Calculations on Ba2Ag4In3Ga (space group P-4m2) with r²SCAN yield an electronic DOS at the Fermi energy of 0.64 per eV per atom. With r²SCAN, we obtain for Sr2NiAsN (space group P4/mmm) an electronic DOS at the Fermi energy of 0.34 per eV per atom.